Simulation summary

1. ScFeF<sub>6</sub> in R-3, No. 148: r2SCAN+U and HSE06 maximum polar LO phonon wavenumber 678 cm⁻¹
2. Al<sub>2</sub>MgTeSe<sub>3</sub> in P1, No. 1, at 300 K: r2SCAN+rVV10 lattice thermal conductivity (k<sub>L</sub>) 7.3 W/mK, monoisotopic lattice thermal conductivity 7.5 W/mK, polycrystalline lattice thermal conductivity (100 nm grain size) 3.9 W/mK, lattice thermal diffusivity 5.2 mm²/s, isochoric heat capacity per unit volume 1.40 MJ/(m³ K), mode-heat-capacity-weighted average anharmonic linewidth as a percentage of frequency 0.75